{"compound": "gas-phase addition of CH3OH to Mo((CH3)3CN)2(N(CH3)2)2 giving Mo((CH3)3CNH)((CH3)3CN)(N(CH3)2)2(CH3O)", "method": "ωB97X-D3(BJ)", "Hirshfeld charge of Mo in the first reactant [e]": 0.76, "bond distance d(H–O) (reactant 2, reacting bond) [Å]": 0.96, "Mayer's bond order for the reacting hydrogen-oxygen bond in the second-listed reactant": 0.98}
{"compound": "bimolecular oxidative-addition reaction between MoI4(g) and CH4(g) producing MoH(CH3)I4(g)", "method": "ωB97X-D3(BJ)", "Hirshfeld charge of Mo in the first reactant [e]": 0.34, "bond distance d(C–H) (reactant 2, reacting bond) [Å]": 1.10, "Mayer's bond order for the reacting carbon-hydrogen bond in the second-listed reactant": 1.00, "Hirshfeld charge on C in the second reactant [e]": -0.17}